Computed values

TiTa in No. 65, uniaxially strained by +1.5% along [100] by DFT-PBEsol -> average DOS within approximately ±0.2 eV of the Fermi level 1.763 states/eV per atom, mean Fermi speed 3.593 10⁵ m/s, elastic strain energy 1.073 meV atom⁻¹, axial stress under uniaxial loading (tensile positive) 1.175 GPa
SiC in No. 51 by DFT-PBE -> average DOS within approximately ±0.2 eV of the Fermi level 0.187 states/eV per atom